r2SCAN+rVV10 run on initially clean (101̄0) surface of GaN after 2.0 N per nm² have each been replaced by 3 Br, in-plane supercell area: 0.99 nm2 finished: mean Bader charge before the modification (surface Ga bonded to 1 Br of the added atoms) = 1.59 e, mean Bader charge after the modification (surface Ga bonded to 1 Br of the added atoms) = 1.61 e, mean length of the intact back bonds to N before the modification (surface Ga bonded to 1 Br of the added atoms) = 1.895 Å, mean length of the intact back bonds to N after the modification (surface Ga bonded to 1 Br of the added atoms) = 1.932 Å
rev-vdW-DF2//r2SCAN+rVV10 run on rearranged NH₂- and NH-terminated amorphous Si₃N₄ surface in which 3.4 NH₂ groups per nm² have been replaced by fluorine, in-plane supercell area: 1.16 nm2 (remark: a rebuilt layer, which a real surface needn't reach; one patch of a glass that a learned potential made; the starting surface has a lower form) finished: shift of the vacuum level from the unmodified surface (against the potential deep in the slab) = 1.03 eV
HSE06 (partly with r2SCAN force constants) + T-matrix run on rock-salt MgO, substitutional copper on the magnesium site, zero net charge, N↑ − N↓ = 1 (remark: not checked against measurements; leaves out scattering by the defect's spin or reorientation; from a small supercell, whose images affect the defect strongly) finished: lowest resonant phonon-scattering frequency (sharp or broad, from the scattering phase shifts) = 3.2 THz
CCSD(T)//ωB97X-D3(BJ) run on gas-phase dissociative ionization e⁻ + ZrH(vinyl)3 → ZrH(vinyl)2 + C2H3⁺ + 2 e⁻ (remark: not checked against measurements) finished: thermochemical threshold energy at 0 K = 12.12 eV
r2SCAN+rVV10 run on α-cristobalite SiO₂(101) surface with 4.9 single silanol groups per nm², band of the symmetric Si-O stretch of O bonded to two Si (mixed with the motion of the slab's own bonds; one mode per cell) at the reacting site after the step O-H* + SiPh(OMe)3 → O-SiPh(OMe)2* + MeOH, slab model with a cell area of 1.6 nm² (remark: such values missed their lab check in r2SCAN+rVV10; the product may have lower forms; less sure, as it couples to atoms that were held) finished: harmonic wavenumber = 752 cm-1, harmonic wavenumber with D in place of H = 726 cm-1
optB88-vdW on rev-vdW-DF2 geometries run on clean platinum (111) surface, ordered monolayer of the alcohol C8H18O (R-OH → RO* + ½ H2, R = octyl) (remark: not checked against measurements; a small difference, which magnifies errors) finished: reaction energy per added molecule (on going from 3.75 to 4.28 per nm², negative if favourable) = 0.3 eV, reaction energy per added molecule (on going from 4.28 to 5.00 per nm², negative if favourable) = -0.8 eV
DD-PBE0 on HSE06 geometries run on 4H-SiC, complex formed by substitutional sulfur on the carbon site and substitutional titanium on the silicon site, 4H polytype, charge 0, spin 1, on the quasi-cubic site of C and the quasi-cubic site of Si, about C3v symmetry, nucleus: Ti with 4 C at 2.05 to 2.50 Å and 1 S at 2.31 Å, part of the defect and with the most spin finished: net spin on the atom (in its Voronoi cell) = 1.169 electrons
RPBE//rev-vdW-DF2 run on the reaction Al(CH3CH(CH2)CH3)* + H* → Al* + CH3CH(CH3)CH3* on Al-terminated D023-ZrAl3(110) (remark: this method puts whole depositions too far uphill) finished: reaction energy (each species adsorbed separately) = -0.29 eV
HISS run on monoclinic ZrO₂ (P2₁/c), substitutional carbon on the oxygen site, O site in a shell of 3 Zr, mean radius 2.09 Å, charge states +4 and +3 with net moments of 0 μB and 1 μB respectively (remark: it has rearranged away from the named sites; such values missed their lab check) finished: emission width at 0 K (electron capture at charge +4) = 0.59 eV
r²SCAN run on amorphous In-Ga-Zn-O (In:Ga:Zn = 10:1:1), O atom (of those within 4 Å) whose 1s level changes most at an O vacancy holding one H (charge -1; with two electrons trapped on metals) (remark: such values missed their lab check; a learned potential made the glass; most sites may ionize in a larger cell; some sites aren't minima in HSE06; some sites include a lasting rearrangement of the glass; most sites are probably less stable than at charge +1) finished: size of the quadrupole coupling C_Q of ¹⁷O (mean over 23 sites) = 3.62 MHz, size of the quadrupole coupling C_Q of ¹⁷O (lowest of 23 sites) = 0.68 MHz, size of the quadrupole coupling C_Q of ¹⁷O (highest of 23 sites) = 6.28 MHz, scatter (1σ) of the size of the quadrupole coupling C_Q of ¹⁷O (over 23 sites) = 1.60 MHz, size of the quadrupole coupling C_Q of ¹⁷O (mean over the 4 sites where it's bonded to 2 In and 1 Ga) = 5.03 MHz, size of the quadrupole coupling C_Q of ¹⁷O (mean over the 4 sites where it's bonded to 2 In and 1 Zn) = 4.41 MHz
RPBE//r2SCAN+rVV10 run on (2×1)-reconstructed Ge(100) surface with each dimer atom capped by a single H, etch step (*Ge)2GeCl2 → the surface without it + GeCl2(g) (GeCl2 leaving; once the site has reacted with 1 HCl), lateral cell size: 1.28 nm² (remark: r2SCAN+rVV10 missed its lab check on barriers; the saddle may be that of another motion) finished: activation barrier = 0.95 eV, reverse barrier (from the adsorbed products) = -0.16 eV, overall barrier (largest rise from any state to a later one, desorption included) = 1.11 eV
rev-vdW-DF2 run on transition state for diffusion of N into the Si-terminated hexagonal MoSi2(10-11) surface, 9.8 at./nm² of adsorbed N (7 per simulation cell), path linking the weakest-bound atom's most stable surface and subsurface (to 2.15 Å depth) sites, others as surface spectators (remark: the layer reconstructs the surface, and other reconstructions may be lower; a whole plane shifted sideways, so it may depend on the slab's size; the highest saddle may be that of a move along the surface) finished: largest displacement of a host atom (in the cell, from all its N atoms together) = 1.64 Å, strain energy of the host lattice (in the cell, from all its N atoms together) = 6.71 eV
r2SCAN+rVV10 run on shorted capacitor of wurtzite Al0.67Sc0.33N (0001) on Mo(110) and under Ru(0001), 8 cation planes thick, ordered alloy with zigzag chains of the rarer cation, bcc Mo and hcp Ru strained to fit the film, abrupt single-domain model, polarized away from the top interface, at the interface that the polarization points away from (remark: not checked against measurements) finished: areal density of contacts from the film's N to the electrode's Ru = 14.5 per nm², shortest length of contacts from the film's N to the electrode's Ru = 2.07 Å, mean length of contacts from the film's N to the electrode's Ru = 2.22 Å, areal density of contacts from the film's Sc to the electrode's Ru = 14.5 per nm², shortest length of contacts from the film's Sc to the electrode's Ru = 2.67 Å, mean length of contacts from the film's Sc to the electrode's Ru = 3.20 Å
r²SCAN run on non-crystalline InGaZnO₄ formed by cooling at 270 kelvin per picosecond, Zn atom (with a share of the trapped electrons; neighbours O at 2.01, 2.02 and 2.26 Å; nearest metal Zn at 2.84 Å; 1.58 Å from the defect) at an O vacancy with one H 2.3 Å away (charge -1; as H on metal; the missing O was bonded to 2 In and 2 Zn; the metals nearest to the vacant site are Zn at 1.6 Å, In at 1.8 Å, Zn at 1.9 Å, In at 2.3 Å and Ga at 3.4 Å) (remark: a learned potential made the glass; it may ionize in a larger cell; metals trap two of the electrons, and in HSE06 such forms are almost never as stable as charge +1) finished: gain of s electrons in the atom's sphere (relative to the same atom without the defect) = 0.05
PBE0-D3(BJ)/SMD//B3LYP-D4 with no outer waters run on the aqueous conversion of [Y(C2H3O2)(OH)(H2O)5]⁺ (distorted dodecahedral, singlet, ligand bound by 2 carboxyl O) to [Y(C2H3O2)(OH)(H2O)6]⁺ (square antiprismatic, singlet, ligand bound by 1 carboxyl O), balanced by liquid water; ligand, in any protonation state: acetate (remark: not checked against measurements) finished: standard Gibbs energy change at 25 °C = 11.0 kJ/mol
harmonic transition-state theory on r2SCAN+rVV10//rev-vdW-DF2 run on the reaction Ru(C2H5)Cp(CO)2* → Ru(C2H4)Cp(CO)2* + H* on Ru(10-15) (remark: the same calculation in rev-vdW-DF2 missed its lab check on barriers; an adsorbate's ring lies on the surface, and has nearly left its metal) finished: log10 of the backward rate constant in s⁻¹ (300 °C, per site at unit coverages) = -14.5